Calculated properties

* Ni2PtCoSi4 in #6, uniaxial strain ε = -1% along [100]: r2SCAN maximum distance from Co to its first-shell neighbors 2.792 Å, average strain perpendicular to the loading direction 0.316 %
* AgNiCoSb4 in #12, +0.5% (010) biaxial strain: r2SCAN maximum distance from Co to its first-shell neighbors 2.843 Å
* CoGe2 in Cmce, +4.5% biaxial strain in the (100) plane: r2SCAN maximum distance from Co to its first-shell neighbors 2.530 Å, strain perpendicular to the (100) plane -3.182 %
* Co5Ti3 in #65, uniaxial strain ε = +0.5% along [001]: PBEsol maximum distance from Co to its first-shell neighbors 2.780 Å, average strain perpendicular to the loading direction -0.171 %
* RhNiCo2W2 in #5, +0.8% (001) biaxial strain: r2SCAN maximum distance from Co to its first-shell neighbors 2.752 Å, strain perpendicular to the (001) plane -0.561 %
* IrCoW2 in #51, -0.75% (010) biaxial strain: r2SCAN maximum distance from Co to its first-shell neighbors 2.739 Å, strain perpendicular to the (010) plane 0.498 %
* CoFeMn2 in #38, -1% (001) biaxial strain: r2SCAN maximum distance from Co to its first-shell neighbors 2.523 Å, strain perpendicular to the (001) plane 0.771 %
* MnCo4Pt in P2/m, +1.5% uniaxial strain along [100]: PBEsol maximum distance from Co to its first-shell neighbors 2.621 Å, average strain perpendicular to the loading direction -0.390 %
* Ru3CoAgAl4 in Fmm2, +2.4% biaxial strain in the (001) plane: r2SCAN maximum distance from Co to its first-shell neighbors 3.172 Å, strain perpendicular to the (001) plane -3.008 %
* CoCaF5 in #12, -2% (001) biaxial strain: r2SCAN maximum distance from Co to its first-shell neighbors 1.923 Å, strain perpendicular to the (001) plane 0.268 %
* Ni5CoFe2 in #47: PBEsol maximum distance from Co to its first-shell neighbors 2.473 Å
* TiCoScSi2 in #12, +1% (100) biaxial strain: r2SCAN maximum distance from Co to its first-shell neighbors 2.348 Å, strain perpendicular to the (100) plane -0.670 %
* HfCoGe in Pnma, +1.5% biaxial strain in the (010) plane: r2SCAN maximum distance from Co to its first-shell neighbors 2.497 Å, strain perpendicular to the (010) plane -1.369 %
* CoMn2Si3 in #65, uniaxial strain ε = +1.5% along [100]: r2SCAN maximum distance from Co to its first-shell neighbors 2.504 Å, average strain perpendicular to the loading direction -0.357 %
* NiCo10Fe in #25, under 20 GPa: PBEsol maximum distance from Co to its first-shell neighbors 2.407 Å, relative volume change -7.067 %
* Ni6Co2FeMn3 in #25, +2% (001) biaxial strain: PBEsol maximum distance from Co to its first-shell neighbors 2.526 Å, strain perpendicular to the (001) plane -0.863 %
* AgCo4WNb2 in #47, uniaxial strain ε = -1.5% along [100]: r2SCAN maximum distance from Co to its first-shell neighbors 2.784 Å, average strain perpendicular to the loading direction 0.604 %
* Ag2CoLa4 in #12, under 2 GPa: PBEsol maximum distance from Co to its first-shell neighbors 2.529 Å, relative volume change -5.357 %
* Ti7CoCu8 in Pmm2: r2SCAN maximum distance from Co to its first-shell neighbors 3.098 Å
* Al3NiCo in #44: r2SCAN maximum distance from Co to its first-shell neighbors 2.439 Å
* Fe2CoMn3 in P2/m, -1.5% biaxial strain in the (010) plane: PBEsol maximum distance from Co to its first-shell neighbors 2.442 Å, strain perpendicular to the (010) plane 0.783 %
* In2Co in #70, uniaxial strain ε = -1.5% along [001]: r2SCAN maximum distance from Co to its first-shell neighbors 2.758 Å, average strain perpendicular to the loading direction 0.358 %
* IrCoGe2 in #4, uniaxial strain ε = +1.6% along [001]: r2SCAN maximum distance from Co to its first-shell neighbors 3.039 Å, average strain perpendicular to the loading direction -0.725 %
* C16Co3CrNO14 in #11, under 4 GPa: r2SCAN+rVV10 maximum distance from Co to its first-shell neighbors 1.874 Å, relative volume change -15.88 %